Computed values

Within HSE06-D3(BJ)//r2SCAN+rVV10 with a CCSD(T) cluster correction, the reaction SnH2* → Sn* + H2(g) (elimination from an adsorbed fragment; the group's H leaves with one of its own H atoms) bridging neighbouring atoms of two dimers in one row (Ge and Ge) on otherwise H-terminated Ge(001)-(2×1) (2.56 nm² simulation cell) (remark: not checked against measurements; includes a rearrangement after desorption) is found to have an E_des (product) of -0.34 eV.
A Zn atom (bonded to 4 O; 2.82 Å from the defect) at interstitial H (charge -1; as a hydroxyl; nearest metals Zn at 2.4 Å, Zn at 2.4 Å, Zn at 2.4 Å, Ga at 2.6 Å and In at 2.7 Å) in In-Ga-Zn oxide (amorphous, 1:3:2 metal atomic ratio) was studied in r2SCAN meta-GGA (remark: such values missed their lab check; a learned potential made the glass; metals trap two of the electrons, and in HSE06 such forms are almost never as stable as charge +1; includes a lasting rearrangement of the glass), where its ⁶⁷Zn quadrupole coupling constant (C_Q) equals 8.8 MHz and its quadrupolar asymmetry equals 0.56.
Within HISS + one-dimensional multiphonon theory with HSE06 coupling, P on Ge's site in alpha-quartz GeO2 (P3121) (net spin 1 μB at charge 0 and 0 μB at charge -1) (remark: one charge is never the lowest (negative U); near or past the s-wave limit, so it only shows fast capture; such values missed their lab check badly, and real capture can be far faster) is found to have an electron capture cross section by direct multiphonon emission at 300 K for the defect in charge state 0 of 5.9e-14 cm².
a P vacancy with added F near the interface of pseudomorphic In0.5Ga0.5As on InP(001) (2.3 Å into the InP from interface 1) was studied in HISS (remark: one site in one model; includes a wider rearrangement of the stack; not checked against measurements), where its energy gain on capture of a free F atom (positive if bound) without change of the charge state 0 equals 5.21 eV and its F binding energy E_b (free-atom reference, positive if bound, E_F at the In0.5Ga0.5As CBM) equals 5.14 eV.
F interstitial defect in a low-density amorphous InGaZnO4 network (5.53 g cm⁻³) (site where it relaxes to a fluoride ion at charge -1, F bonded to Ga at 2.03 Å, Zn at 2.27 Å, In at 2.58 Å, E_F at the conduction band bottom, against ½F2) was studied in HSE06 hybrid DFT (remark: a learned potential made the glass; not checked against measurements; one site in one model; includes a lasting rearrangement of the glass), where its energy of formation for charge state -1 equals -2.99 eV.
Within r2SCAN meta-GGA, a Ga atom (neighbours O at 1.83, 1.89, 1.90 and 1.91 Å; H at 1.74 Å; nearest metal In at 2.90 Å; 1.74 Å from the defect) at interstitial H (charge -1; as H on metal; nearest metals Ga at 1.7 Å, In at 1.9 Å, In at 2.4 Å, Ga at 2.9 Å and Ga at 3.4 Å) in amorphous indium gallium oxide with an atomic In:Ga ratio of 1:2 (remark: not checked against measurements; a learned potential made the glass; usually not the lowest form at this charge; without the cell's charged background, about 0.2 eV higher per unit of positive charge; with the core hole its sign may differ) is found to have a Ga 1s binding energy shift in the initial-state approximation, relative to the Ga mean in the pristine film of -0.30 eV and a Ga 1s binding energy shift in the initial-state approximation, relative to the same atom without the defect of -0.18 eV.
An O atom (bonded to 3 Ga; 3.05 Å from the defect) at interstitial H (charge -1; as a hydroxyl; nearest metals Ga at 2.4 Å, Ga at 2.5 Å, Ga at 2.6 Å, Ga at 2.8 Å and Zn at 3.0 Å) in amorphous gallium zinc oxide with an atomic Ga:Zn ratio of 2:1 was studied in LAK on r2SCAN geometries (remark: such values missed their lab check; a learned potential made the glass; metals trap two of the electrons; includes a lasting rearrangement of the glass), where its ¹⁷O C_Q equals 5.64 MHz.
Within HSE06 on r2SCAN geometries, an H on metal at interstitial H (charge -1) in amorphous gallium zinc oxide with an atomic Ga:Zn ratio of 1:2 (remark: such values missed their lab check, which had only other elements; a learned potential made the glass; some sites include a lasting rearrangement of the glass; most sites probably have a lower form) is found to have a site-averaged ²H NMR quadrupolar coupling magnitude C_Q (29 sites) of 0.066 MHz, a minimum magnitude of the ²H quadrupolar coupling constant C_Q over 29 sites of 0.041 MHz, a maximum magnitude of the ²H quadrupolar coupling constant C_Q over 29 sites of 0.085 MHz, a ²H NQCC (C_Q) magnitude scatter (1σ, N = 29 sites) of 0.013 MHz, a ⟨abs(C_Q)⟩ of ²H over 3 sites bonded to 1 Ga of 0.077 MHz and a ²H NQCC magnitude abs(C_Q), averaged over the 7 sites where it is bonded to 1 Ga and 1 Zn of 0.071 MHz.
Within DFT (PBEsol), the band of the S-H stretch of SH bonded to Hf and Zn (2 modes per cell) at the reacting site after the step S-H* + HfCl4 → S-HfCl3* + HCl on zinc-blende ZnS(110), with one H2S for each top Zn, a third of them split into SH and H (1.2 nm² cell) (remark: not checked against measurements; the product may have lower forms) is found to have an integrated IR absorption intensity per cell, polarised along the surface normal of 1.3 km/mol.
gaseous Cu(nacnac)(NCMe) (name: (acetonitrile)(N,N'-dimethyl-2,4-pentanediiminato)copper) was studied in binary-encounter-Bethe (BEB) theory on G0W0 levels//ωB97X-D3(BJ) (remark: not checked against measurements), where its total electron impact ionisation cross-section at 8 eV equals 0.377 Å², its total electron impact ionisation cross-section at 10 eV equals 1.25 Å², its total electron impact ionisation cross-section at 12 eV equals 2.47 Å², its total electron impact ionisation cross-section at 15 eV equals 5.39 Å², its total electron impact ionisation cross-section at 20 eV equals 12.3 Å² and its total electron impact ionisation cross-section at 30 eV equals 22.5 Å².
Al replacing Zn near the interface of an amorphous Al2O3 layer on amorphous InGaZn4O7 (d = 1.5 Å from interface 2 into a-InGaZn4O7, local coordination 4 × O) was studied in r2SCAN meta-GGA (remark: one site in one model; shallow levels aren't counted), where its stable charge state q for any E_F in the a-InGaZn4O7 gap equals 1 e.
Within LAK on r2SCAN geometries, a Zn atom (bonded to 4 O; 3.60 Å from the defect) at an O vacancy with one H 2.9 Å away (charge -1; as H on metal; the missing O was bonded to 1 In and 3 Zn; the metals nearest to the vacant site are Zn at 1.5 Å, Zn at 1.6 Å, Zn at 1.9 Å, In at 2.7 Å and In at 2.9 Å) in amorphous indium zinc oxide with an atomic In:Zn ratio of 1:2 (remark: such values missed their lab check; a learned potential made the glass; metals trap two of the electrons, and in HSE06 such forms are almost never as stable as charge +1) is found to have a ⁶⁷Zn quadrupole coupling constant (C_Q) of 13.9 MHz.
thermal RhSi ALD (first pulse: [RhCl(CO)2]2, second pulse: SiH4, substrate: Si-terminated RhSi(011), prototype: MnP, axes: b < a < c) (doses: 10 Pa for 2 s then 100 Pa for 10 s, with 5 s purges) was studied in a mean-field microkinetic model on r2SCAN+rVV10//rev-vdW-DF2 (worse than guessing on published processes) (remark: this model missed its lab check; growth from the precursor alone may be false; the model has no sink for the precursor's carbon, so any that stays limits growth; some by-products' volatility is assumed; saturation is unsure, as dense layers rebuild the surface; the window has gaps; a dose's limit may be the assumed depth at some temperatures; near this end, the deposit may be partly another silicide or the metal), where its lower bound of the atomic layer deposition temperature window, scanned over 50–400 °C equals 150 °C.
one S atom on free-standing monolayer h-BN with a Stone-Wales defect (the relaxed defect's two sides differ, and one is called the upper, at the transition state for passing through) was studied in r2SCAN+rVV10 (remark: bonds of the sheet break open; new bonds form within the sheet; leaves out a step that changes one of the sheet's bonds; the atom heals the defect), where its highest harmonic normal-mode frequency of the guest with all host atoms fixed equals 659 cm^-1, its 2nd largest harmonic wavenumber from the guest-only partial Hessian (sheet frozen) equals 638 cm^-1 and its 3rd highest normal-mode wavenumber of the guest with the substrate frozen, imaginary modes negative equals -171 cm^-1.
Within HSE06 hybrid DFT, interstitial oxygen near the interface between amorphous HfO2 and the underlying amorphous In2O3 (inside the amorphous HfO2 film, 3.4 Å off interface 2, 0 state bonded to 3 hafnium and 1 oxygen, -2 state bonded to 3 hafnium) (remark: one site in one model) is found to have a net spin moment, q = 0 of 0.00 Bohr magnetons, a shortest bond distance from the O atom, to a neighboring O, charge state 0 of 1.447 Å and an atomic charge of O in the intrinsic atomic orbital basis, charge state 0 of -0.38 e.
Nb3B4 (Immm) was studied in r2SCAN+SOC (remark: not checked against measurements), where its λ_e-ph equals 0.349, its λ_tr along the a axis equals 0.342, its λ_tr along the b axis equals 0.367, its c-axis transport electron–phonon coupling constant equals 0.366 and its ω_log equals 35.8 meV.
The reaction O-AlMe2* + H2O → O-AlMe(OH)* + CH4 (co-reactant's ligand exchange; following O-H* + AlMe3 → O-AlMe2* + CH4; the grafted Al is bonded to two O and one OH of the surface) on hydroxylated monoclinic HfO2(001), with 7.6 bridging OH per nm² (1.06 nm² cell) was studied in r2SCAN+rVV10 (remark: this method missed its lab check on barriers; the barrier may be largely the molecule's release from another site), where its reaction barrier with respect to the adsorbed initial state equals 1.14 eV, its energy of the activated complex with the isolated reactants taken as zero equals -0.01 eV and its reverse barrier from the adsorbed products equals 1.87 eV.
An In atom (bonded to 4 O; to 5 O without the defect; 3.87 Å from the defect) at an O vacancy (charge +2; the missing O was bonded to 1 In and 2 Ga; nearest metals Ga at 2.1 Å, In at 2.3 Å, Ga at 2.4 Å, Ga at 3.0 Å and In at 3.5 Å) in amorphous indium gallium oxide with an atomic In:Ga ratio of 1:1 was studied in LAK on r2SCAN geometries (remark: such values missed their lab check, which had only other elements; a learned potential made the glass), where its ¹¹⁵In NMR quadrupolar coupling parameter C_Q equals 307 MHz.
Within r2SCAN+rVV10, the reaction Si-O + HF → Si-F + H-O of one molecule with one Si-O bond in Y2Si2O7 with an amorphous structure (reactant geometry with the molecule by one typical bond, r(Si–O) = 1.67 Å, θ(Si–O–Si) = 123°, CN(attacked Si) = 4 O, CN(leaving O) = 2 Si) (remark: a learned potential made the glass) is found to have a distance between the attacked Si and the leaving O of 1.67 Å, a d(Si–F) between the attacked atom and the F from the molecule of 4.39 Å, a r(F_mol···H_transferred) of 1.02 Å and an interatomic distance between the departing O and the migrating H of 3.69 Å.
Within harmonic transition-state theory on rev-vdW-DF2, the reaction TiCl4* + H* → TiCl3* + HCl* on Al-terminated γ-TiAl(110) precovered with 8.8 H per nm² (periodic surface cell of 1.37 square nanometres) (remark: this method missed its lab check on clean surfaces' barriers; the barrier may be too high, as the path starts above the reactants' lowest state; the layer rearranges into a higher form than its reference, and a lower one may exist; only an estimate, as no saddle converged; may be too fast, as any rise to the separated fragments isn't counted) is found to have a log10 of the forward reaction rate per site in s⁻¹ at unit coverages and 200 °C of -12.8, a log10 of the forward reaction rate per site in s⁻¹ at unit coverages and 300 °C of -8.1 and a log10 of the forward reaction rate per site in s⁻¹ at unit coverages and 400 °C of -4.8.
ZnS (wurtzite), Mg content 41.7% of cation sites (σ = 0, single SQS configuration, Zn28Mg20S48) was studied in HSE06 hybrid DFT (remark: not checked against measurements), where its thickness-mode electromechanical coupling coefficient kt² equals 1.6 %.
Within RPBE//rev-vdW-DF2, the elementary step HCOOH* → HCOO* + H* over Ru(10-15) in the presence of 1.8 adsorbed PhEt molecules per nm² (1.69 nm² cell, PhEt: ethylbenzene) (remark: any barrier to entering the layer is left out) is found to have a saddle-point energy with respect to the gaseous reactant of 0.22 eV.
Within LAK on r2SCAN geometries, an O atom (bonded to 2 In and 1 Zn; to 2 In and 2 Zn without the defect; 2.56 Å from the defect) at an O vacancy (charge +2; the missing O was bonded to 2 In and 1 Zn; nearest metals In at 2.1 Å, Zn at 2.4 Å, In at 3.0 Å, Zn at 3.0 Å and In at 3.2 Å) in amorphous indium zinc oxide with an atomic In:Zn ratio of 2:1 (remark: such values missed their lab check; a learned potential made the glass; includes a lasting rearrangement of the glass) is found to have a ¹⁷O C_Q of 5.13 MHz.
The reaction Si-Si + H2 → Si-H + H-Si of one molecule with one Si-Si bond in silicon-rich hydrogenated amorphous silicon nitride (SiN:H) with 13% H (modelled as Si52N56H16) (at one 2.26 Å bond picked for a low transition state, with the attacked Si bonded to 3 N and 1 Si, and the leaving Si to 3 N and 1 Si at angles of 96°, 109° and 122° to the bond) was studied in rev-vdW-DF2 on r2SCAN+rVV10 geometries (remark: not checked against measurements; the glass is a bond-switching model), where its encounter complex energy relative to the infinitely separated molecule and glass equals -0.16 eV.